First-principles data

According to r2SCAN, the (001) surface of γ-MnO2 [C2/m] (19.6 Å film) (remark: not the ground state) has a net magnetization of 1.00 Bohr magnetons per atom.
At the HSE06 level, Al₂AsSb [Cm, no. 8] shows an electronic DOS in a window of about ±0.4 eV centered on the Fermi energy of 0.241 states/eV per atom.
According to PET-OMAD-S (machine-learned potential), AlBN₂ [R3m, no. 160] has a volume per atom of 8.2 Å³ per atom.
At the r²SCAN-L level, K substituting for Ba in cubic perovskite BaMoO3 [Pm-3m] (1 in 8) (remark: doubtful: it includes the strain energy of another functional's geometry) shows a ΔE_sub of 1.69 eV.